DFT results

DFT-PBE run on monoclinic BaPCl [#9], S_Cl defect, 12.5% S-doped, at a (001) biaxial strain of -3% (ordered structure's axes) (remark: doubtful) finished: net spin magnetic moment per cell = 1 Bohr magnetons
DFT-r2SCAN run on trigonal In2GaSb3(11-20) surface [#156], 4.5 Å thick layer (remark: doubtful: it includes the strain energy of another functional's geometry) finished: surface energy σ = 0.4 J/m^2
DFT-PBE run on Rb3Bi [P63/mmc], (0001) surface, 11.6 Å film finished: VBM depth below vacuum = 2.2 eV
MACE-MPA-0 (machine-learned potential) run on rhombohedral GaAlO3 [#160] finished: formation energy per atom = -2.5 eV/atom